{"compound": "Nb₂N", "space_group": "P-31m", "system": "Pt on the N site, lowest-energy inequivalent site, rich limits bounded by the elemental phases or spontaneous vacancy formation, competing compounds not considered", "method": "optB86b-vdW on r2SCAN geometries", "remark": "not checked against measurements", "solution energy of Pt under Nb-rich conditions, relative to bulk Pt [eV]": 3.80, "solution energy of Pt under N-rich conditions, relative to bulk Pt [eV]": 6.95}
{"compound": "BaTiO₃ perovskite (2 Na_Ba + 1 O vacancy per 8 f.u.)", "system": "lowest-energy configuration found, zero stress, space group Pm, pseudocubic axes with a ≤ b ≤ c", "method": "DFT (LDA)", "remark": "not checked against measurements; the cell is polar, so this may be a frozen ferroelectric's response; includes local shifts around the defects", "P_ion (formal charges) [μC cm⁻²]": 18.3}
{"compound": "Sc-N bond breaking by OH⁻(aq) in ScN modeled as a ScF₂(H₂O)-NHSc(OH)₂(H₂O) cluster", "system": "explicit solvation by 3 extra waters, 1 molar etchant, hydrolytic mechanism", "method": "PBE0-D3(BJ)/SMD//B3LYP-D4", "remark": "this method missed its lab check; the metal has fewer neighbors than in many solids, so may react far more easily than its film; the metal may hold too few waters; ωB97M-V's barriers on metals are below measured ones; forms with a further bridge, which can be much lower, were left out", "Gibbs free energy of activation ΔG‡ at 25 °C for the greatest climb from the reactants or any previously reached minimum [kJ mol⁻¹]": 49.4, "log10 of the reaction rate per bond in 1/s from the Eyring equation at 25 °C with 1 M etchant": 4.1}
{"compound": "γ-InSe (R3m) with Cd on 6.25% of the In sites (1.1×10²¹ cm⁻³)", "system": "bulk layered crystal, periodic array of neutral dopants, site beside 3 Se and 1 In (in its layer's lower half, along z), at the undoped r2SCAN+rVV10 lattice, site symmetry 3m, no spin-orbit coupling", "method": "r2SCAN on r2SCAN+rVV10 geometries", "remark": "not checked against measurements; another form is close in energy, and other methods may prefer it", "EV − EF (undoped host with the same number of holes in jellium) [eV]": 0.462}
{"compound": "Ta(NtBu)(NEt2)3 adsorbed on bare hexagonal La2O3(0001)", "system": "not dissociated, surface concentration 0.62E14 cm-2", "method": "rev-vdW-DF2//r2SCAN+rVV10", "remark": "not checked against measurements", "E_ads (negative for stable adsorption) [eV]": -1.26}
{"compound": "amorphous indium gallium zinc oxide with an atomic ratio of In:Ga:Zn = 5:1:6", "system": "Zn atom (bonded to 5 O; 3.95 Å from the defect) at an O vacancy holding one H (charge -1; as H on metal; the missing O was bonded to 1 In, 1 Ga and 2 Zn; nearest metals Ga at 1.5 Å, Zn at 1.9 Å, In at 2.0 Å, Zn at 2.7 Å and Zn at 2.8 Å)", "method": "LAK on r2SCAN geometries", "remark": "such values missed their lab check; a learned potential made the glass; it may ionize in a larger cell; metals trap two of the electrons, and in HSE06 such forms are almost never as stable as charge +1", "nuclear quadrupole coupling constant C_Q of ⁶⁷Zn [MHz]": 18.9}
{"compound": "clean TiN(100)", "system": "surface Ti atom (bonded to 5 N, and to F of the adsorbate; 0.1 Å below the adsorbate-free surface's top heavy atom) beside intact adsorbed CH3F, adsorbed at a surface density of 0.86 × 10¹⁴ per cm²", "method": "RPBE ΔSCF on r2SCAN+rVV10 geometries", "remark": "its lab check passed, but had no case like this", "binding energy offset of the titanium 2p3/2 photoemission peak from the substrate's own peak [eV]": 0.10}
{"compound": "cubic Y2O3", "space_group": "Ia-3", "system": "N on O's site next to Si on Y's site, in its lowest form at each charge", "method": "hybrid DFT (HSE06)", "remark": "the supercell may bias an open shell's anisotropy; not checked against measurements", "ΔEf (q = +1, EF = E_VBM) at a hydrostatic volume change ΔV/V0 = -1.5% [meV]": -154, "ΔEf (q = +1, EF = E_VBM) at a hydrostatic volume change ΔV/V0 = +1.5% [meV]": 138, "change in defect formation energy at -2% biaxial strain in the (001) plane, most favorable orientation, charge state +1, Fermi level at the VBM [meV]": -287, "change in defect formation energy at +2% biaxial strain in the (001) plane, most favorable orientation, charge state +1, Fermi level at the VBM [meV]": 161, "E_form(ε = -1%) − E_form(ε = 0), uniaxial σ ∥ [110], q = +1, EF = EV, lowest-energy orientation [meV]": -70, "E_form(ε = +1%) − E_form(ε = 0), uniaxial σ ∥ [110], q = +1, EF = EV, lowest-energy orientation [meV]": 12}
{"compound": "Si0.5Ge0.5(100)-(2×1), with one H on each dimer atom", "system": "C atom (in C9H17N2Zr; bonded to 3 H and N; one of 4 alike) of the adsorbed product of the step Si-H* + ZrCp(NMe2)3 → Si-Zr(C5H5)(NMe2)2* + HNMe2, coverage 0.82 per nm²", "method": "PBEsol ΔSCF on r2SCAN+rVV10 geometries", "remark": "not checked against measurements; one random arrangement of the alloy; the product may have lower forms", "ΔBE(C 1s) relative to C bound to 3 H and N in CpZr(NMe2)3 vapor [eV]": -0.40}
{"compound": "gaseous NbPhF4", "system": "name: tetrafluoro(phenyl)niobium", "method": "ωB97M-V//ωB97X-D3(BJ)", "remark": "not checked against measurements", "vertical IP [eV]": 9.67, "IP_ad [eV]": 9.23, "electron affinity at the fixed neutral geometry [eV]": 1.36, "adiabatic EA [eV]": 1.96, "anion vertical detachment energy [eV]": 2.46}
{"compound": "HfZrO₄", "space_group": "Pc", "system": "complex formed by Y on the Zr site and F on the O site, polar orthorhombic phase, Hf and Zr in alternate (001) planes, charge -1, spin 1/2, on the O site with 1 Hf and 2 Zr at a mean 2.11 Å, about C1 symmetry, nucleus: Zr with 6 O at 2.11 to 2.40 Å and 1 F at 2.19 Å, with the most spin", "method": "PBEsol on HSE06 geometries", "remark": "hardly checked against measurements for such a metal; this charge is never the stable one; the orbital term is left out, and may be large; the isotropic part lacks core polarization", "⁹¹Zr anisotropic hyperfine coupling constant b (A∥ = a + 2b) [MHz]": -11.4}
{"compound": "Mg/Ta co-doped orthorhombic Pbcn HfO₂ with 3.12% Mg and 6.25% Ta on the cation sites", "system": "stress-free, Hf₂₉Ta₂MgO₆₄ SQS supercell, one configuration", "method": "DFT (PBEsol)", "remark": "not checked against measurements", "energy difference from the polar Pca2_1 phase, E − E(Pca2_1) [meV per formula unit]": 50.2}
{"compound": "Re interstitial impurity inside a free-standing trigonal-prismatic (2H) WSe₂ monolayer", "method": "hybrid DFT (HSE06)", "remark": "its charges may be different centres", "equilibrium charge state at midgap [e]": 0.00, "largest stable q (signed) [e]": 1, "most negative thermodynamically stable charge [e]": -1}
{"compound": "gas-phase dissociation Ti(NH2)2(NMe2)⁺ → Ti(NH2)2 + NMe2⁺ (rearranged)", "method": "ωB97M-V//ωB97X-D3(BJ)", "remark": "not checked against measurements", "reaction energy for dissociation at 0 K [eV]": 3.13}
{"compound": "diffusion of the pair of substitutional Ge and a vacancy on Ru sites in bulk CsCl-type RuAl", "method": "DFT (PBEsol)", "remark": "not checked against measurements", "energy barrier for migration [eV]": 2.52}
{"compound": "SiH₃SiH₂SiH₂ adsorbed on Si-terminated NbSi₂(10-12) precovered with 6.5 Br per nm²", "system": "1.53 nm² of surface per periodic cell", "method": "optB88-vdW//rev-vdW-DF2", "remark": "the same calculation in rev-vdW-DF2 missed its lab check on clean surfaces; the surface itself rearranges; an adsorbed state may be short-lived", "formation energy ΔEf with respect to gaseous SiH₄ and H₂ [eV]": -0.24, "adsorption energy relative to that on the clean surface (positive = destabilized) [eV]": 1.17}
{"compound": "aqueous cleavage of the Si-Sb bond of SiF3-SbH2 (a cluster model of antimony-doped silicon) by HF", "system": "explicit solvation by 3 further H2O, 1 mol dm⁻³ etchant, by an associative mechanism", "method": "r2SCAN-D4/SMD//B3LYP-D4", "remark": "this method missed its lab check", "G_rel of the product complex (25 °C, reference: infinitely separated reactants) [kJ mol⁻¹]": -73.7}
{"compound": "gaseous YCl2I", "system": "name: dichloroiodoyttrium", "method": "G0W0@ωB97X-D3(BJ)//ωB97X-D3(BJ)", "remark": "not checked against measurements", "vertical ionization energy from occupied level 1 (counted from the HOMO, degenerate levels as one) [eV]": 10.2, "vertical ionization energy from occupied level 2 (counted from the HOMO, degenerate levels as one) [eV]": 10.9, "vertical ionization energy from occupied level 3 (counted from the HOMO, degenerate levels as one) [eV]": 11.9, "vertical ionization energy from occupied level 4 (counted from the HOMO, degenerate levels as one) [eV]": 12.2, "vertical ionization energy from occupied level 5 (counted from the HOMO, degenerate levels as one) [eV]": 12.5, "vertical ionization energy from occupied level 6 (counted from the HOMO, degenerate levels as one) [eV]": 12.9}
{"compound": "Ru", "space_group": "P6₃/mmc", "system": "cleavage fracture on a (0001) plane decorated with Ta_Ru substitutional defects, 7.9 Ta atoms/nm² (1 per 2 primitive surface cells), charge-neutral supercell, cleaved between atomic layers 2.13 Å apart", "method": "DFT (r2SCAN)", "rigid-body separation energy E_sep at a crack opening of 0.25 Å [J m-2]": 0.420, "rigid-body separation energy E_sep at a crack opening of 0.45 Å [J m-2]": 1.093, "rigid-body separation energy E_sep at a crack opening of 0.59 Å [J m-2]": 1.619, "rigid-body separation energy E_sep at a crack opening of 0.65 Å [J m-2]": 1.847, "rigid-body separation energy E_sep at a crack opening of 0.9 Å [J m-2]": 2.753, "rigid-body separation energy E_sep at a crack opening of 1.4 Å [J m-2]": 4.154}
{"compound": "amorphous Ta3N5", "system": "reaction Ta-N + H2 → Ta-H + H-N of one molecule with one Ta-N bond, at one 2.18 Å bond picked as typical, with the attacked Ta bonded to 6 N, and the leaving N to 3 Ta at angles of 92° and 95° to the bond", "method": "PBE0-D3(BJ) on r2SCAN+rVV10 geometries", "remark": "a learned potential made the glass", "calculated Eg(Γ) before the molecule arrives [eV]": 3.05, "calculated cell bandgap at the Γ point with the molecule adjacent, prior to reaction [eV]": 3.05}
{"compound": "clean Co(0001)", "system": "F atom (bonded to 3 Co of the surface) of reacted CF2 (split into CF (on Co) and F (on Co)), adsorbed at a surface density of 1.19 × 10¹⁴ per cm²", "method": "r2SCAN ΔSCF on r2SCAN+rVV10 geometries", "remark": "its lab check passed, but had no case like this; other products may be lower", "binding energy of the F 1s photoemission line (zero at the Fermi level, calibrated using one measured line) [eV]": 683.80}
{"compound": "wurtzite AlN", "system": "complex formed by a N vacancy and Be on the Al site, spin-polarized, total moment 0 μB at charge state 0 and 1 μB at charge state -1", "method": "hybrid DFT (HSE06)", "configuration coordinate displacement ΔQ for the 0/-1 transition [amu^½ Å]": 1.53, "largest shift in atomic position between the relaxed 0 and -1 charge states [Å]": 0.15}
{"compound": "interstitial O near the interface of amorphous SiO2 on amorphous InGaZnO4 (model 2)", "system": "6.3 Å into the amorphous InGaZnO4 from interface 2, bonded to 1 Ga + 1 In + 1 Zn at charge +2, bonded to 1 Ga + 1 In + 1 Zn at charge -2", "method": "TASK", "remark": "one site in one model; the glass itself may hold the carrier; the defect moves or rebonds away from this site; the same calculation in HSE06 missed its lab check", "E(+1/0) − EV, with EV of amorphous InGaZnO₄ [eV]": 0.10}
{"compound": "amorphous indium gallium zinc oxide with an atomic ratio of In:Ga:Zn = 3:2:1", "system": "In atom (bonded to 5 O; 3.67 Å from the defect) at an O vacancy (charge 0; the missing O was bonded to 3 In and 1 Zn; nearest metals In at 1.9 Å, Zn at 1.9 Å, In at 2.1 Å, In at 3.2 Å and Zn at 3.5 Å)", "method": "LAK on r2SCAN geometries", "remark": "such values missed their lab check, which had only other elements; a learned potential made the glass; it may ionize in a larger cell", "¹¹⁵In quadrupolar coupling constant C_Q [MHz]": -106}